Calculated properties

Formula  Space group  Case  Theory  Remark  Result
MgCuO2  Cmme  neutral Mg vacancy, 32-atom cell  LDA  -  density of electronic states g(E) within roughly 0.4 eV on either side of the Fermi level 0.248 states/eV per atom
Ca-Pt-Al compound CaPtAl2  R3m  substitutional cadmium on the calcium site, 1-in-8 replacement  vdW-DF3-opt2  doubtful  density of electronic states g(E) within roughly 0.4 eV on either side of the Fermi level 0.384 states/eV per atom
Ta2Si  I4/mcm  Zn substituting for Ta, 1 in 16  HISS  -  density of electronic states g(E) within roughly 0.4 eV on either side of the Fermi level 0.383 states/eV per atom
Hf-V-Mn compound HfVMn4  F-43m  -  TM  doubtful  density of electronic states g(E) within roughly 0.4 eV on either side of the Fermi level 1.293 states/eV per atom; spin polarization P close to the Fermi level 14.00 %; maximum atom-resolved spin moment 0.871 μB
1T-TaS2  P-3m1  Ru substituting for Ta, 25% Ru  rVV10  -  density of electronic states g(E) within roughly 0.4 eV on either side of the Fermi level 0.305 states/eV per atom
zirconium titanium vanadium carbide ZrTi2V3C6  P-1  neutral vacant titanium site, cell size N_atoms = 24  HSE12s  -  density of electronic states g(E) within roughly 0.4 eV on either side of the Fermi level 0.217 states/eV per atom
titanium gallium carbide Ti6Ga2C  P4/mmm  -  LDA  -  density of electronic states g(E) within roughly 0.4 eV on either side of the Fermi level 1.038 states/eV per atom
HfAuZn4  P6/mmm  -  r2SCAN  -  density of electronic states g(E) within roughly 0.4 eV on either side of the Fermi level 0.339 states/eV per atom
NpNi2Si2  I4/mmm  -  PBEsol  -  density of electronic states g(E) within roughly 0.4 eV on either side of the Fermi level 1.685 states/eV per atom; maximum atom-resolved spin moment 3.219 μB
CuPdCo8Ni  Cm  -  HSE06  doubtful: it relaxed to a cell whose proportions differ from the given one's by over 8%  density of electronic states g(E) within roughly 0.4 eV on either side of the Fermi level 0.279 states/eV per atom; spin polarization P close to the Fermi level -23.25 %; maximum atom-resolved spin moment 2.322 μB; mixing enthalpy with respect to C2/m Pd2Co8Ni and C2/m Cu2Co8Ni -21.50 meV per atom
Hf6RuIn2  P-62m  Ag substituting for In, 1 in 6  HSE06  -  density of electronic states g(E) within roughly 0.4 eV on either side of the Fermi level 0.769 states/eV per atom
LaPt5Sb  P-1  neutral Sb vacancy, 42-atom cell  r2SCAN  -  density of electronic states g(E) within roughly 0.4 eV on either side of the Fermi level 0.568 states/eV per atom
δ3-MoN  -  substitutional aluminum on the molybdenum site (site 1 of 2), 1-in-16 replacement  r2SCAN  -  density of electronic states g(E) within roughly 0.4 eV on either side of the Fermi level 0.408 states/eV per atom
hafnium cobalt silicide HfCoSi  Pnma  substitutional aluminum on the cobalt site, doped with 12.5% aluminum  HISS  -  density of electronic states g(E) within roughly 0.4 eV on either side of the Fermi level 0.362 states/eV per atom
Hf-Ir-Al compound Hf2IrAl8  P4/mmm  neutral antisite aluminum on the hafnium sublattice, cell size N_atoms = 33  r2SCAN  -  density of electronic states g(E) within roughly 0.4 eV on either side of the Fermi level 0.339 states/eV per atom
Nb15Ru  Pm-3m  neutral Nb vacancy (site 2 of 4), 32-atom cell  HSE06  -  density of electronic states g(E) within roughly 0.4 eV on either side of the Fermi level 0.912 states/eV per atom